Simulation summary

Task: estimate the r2SCAN result for Al₂PtNa₂ (space group R3̄m, no. 166).
Answer: shear modulus G 41 GPa and Young's modulus E 100 GPa